## MoSi2 in contact with AlN (0001)
r²SCAN with HSE06 band edges results
remark: this method failed its lab check
n-type barrier height: 2.78 eV
p-type barrier height: 2.83 eV

## a-Al2O3/Zn3Sb interface
r2SCAN results
remark: a learned potential made the glass
workfunction of the detached gate metal: 4.244 eV
work of separation W_sep without relaxation: 0.770 J m⁻²

## P63/m Nb3S4(10-10) on P-3m1 HfS2(0001)
r²SCAN+rVV10 results
shortest interfacial contact distance: 2.50 angstrom
interface dipole: -1.62 eV

## Fe (110) contact to 1L-SnS2
r²SCAN+rVV10 results
remark: the sheet didn't stay whole
ideal work of separation (unrelaxed): 4.283 J m⁻²
height of the monolayer above the substrate surface: 1.776 angstrom
contact work function: 4.993 eV
change in vacuum level upon adsorption of the 2D material: 0.371 eV

## SiGe3 with an a-Si0.6Pr0.4O1.8 overlayer
dielectric-dependent PBE0 results
remark: a learned potential made the glass; this method failed its lab check; 4f levels left out
calculated Eg (insulator): 7.192 eV

## HfSi in contact with Si (001), with interfacial Mg
r2SCAN results
energy per unit interface area: 1.73 J m⁻²

## perovskite YScO3 (001) grown on cubic FeCo (110)
r²SCAN+rVV10 results
remark: this method missed its lab check
zero-frequency relative permittivity of the film in the normal direction: 24.0

## In0.0625Ga0.9375As0.6875P0.3125/GaSb0.25As0.75 heterojunction on GaAs(001)
HSE06 with spin–orbit coupling results
conduction band offset of GaSb0.25As0.75 with respect to In0.0625Ga0.9375As0.6875P0.3125: -0.060 eV
valence band offset of In0.0625Ga0.9375As0.6875P0.3125 with respect to GaSb0.25As0.75: -0.473 eV
calculated band gap of In0.0625Ga0.9375As0.6875P0.3125: 1.474 eV
calculated band gap of GaSb0.25As0.75: 0.941 eV